According to r2SCAN, monoclinic dicopper tin trisulfide has an ε2 at 0.5 eV excluding the intraband (Drude) term of 5.1, an ε2 at 0.75 eV excluding the intraband (Drude) term of 6.2, an ε2 at 1 eV excluding the intraband (Drude) term of 6.8, an ε2 at 1.25 eV excluding the intraband (Drude) term of 7.6, an ε2 at 1.5 eV excluding the intraband (Drude) term of 7.2 and an ε2 at 2 eV excluding the intraband (Drude) term of 5.9.